Simulation summary

HSE06@PBE run on AuSi2N3 (space group Cmc21), -1.2% biaxial strain in the (100) plane finished: computed lowest direct band-gap energy E_dir = 2.845 eV
MACE-MPA-0 (machine-learned potential) run on Ge2Sc2SeTe4 (space group Cm) finished: formation enthalpy = -0.7 eV per atom
MACE-MPA-0 (machine-learned potential) run on P4As (space group I4/mmm) finished: formation enthalpy = 0.4 eV per atom
GGA-PBE run on rutile OsO2 finished: electronic density of states near the Fermi level (within about 0.2 eV) = 0.467 states/eV per atom
DFT-LDA run on NbSc (space group R-3m) finished: computed VBM–CBM gap = 0.0 eV
GGA-PBEsol run on Sn2SSe (space group R-3m), on the lattice of Pb2SSe finished: mean NN distance = 2.982 Å, ⟨d⟩ from the Sn site to its 6 NNs = 3.002 Å
PET-MAD-S 1.6 (machine-learned potential) run on Ti2SrBaO6 (space group Cm), -0.5% uniaxial strain along [100] finished: volume = 12 A^3/atom
EAM (force field) run on Ag2Mo5 (space group Fmmm), -2.25% biaxial strain in the (001) plane finished: E(ε) − E(0) = 19.75 meV per atom, average of the two in-plane principal stresses (tension taken as positive) = -8.939 GPa